DFT results

According to PBEsol on HSE06 geometries, Cu on Si's site in 3C-SiC [F-43m] (3C polytype, charge 0, spin 3/2, about Td symmetry) has a net spin on all the C atoms of 2.10 electrons, a net spin on all the Cu atoms of 0.63 electrons and a net spin on all the Si atoms of 0.26 electrons.